Formula  System  Method  Remark  Initial-state indium 1s core-electron binding energy minus its mean value in the film without defects [eV]  Initial-state chemical shift of the In 1s XPS binding energy from the same atom's defect-free value [eV]
amorphous InGaZnO4 generated with a cooling rate of 270 K/ps  In atom (with a share of the trapped electrons; neighbours O at 2.11, 2.18, 2.19, 2.44 and 2.58 Å; nearest metal Ga at 2.72 Å; 1.71 Å from the defect) at an O vacancy (charge 0; the missing O was bonded to 2 In and 1 Ga; nearest metals Ga at 1.6 Å, In at 1.7 Å, In at 2.5 Å, In at 3.5 Å and In at 3.5 Å)  DFT-r2SCAN  not checked against measurements; a learned potential made the glass; with the core hole its sign may differ  0.45  0.43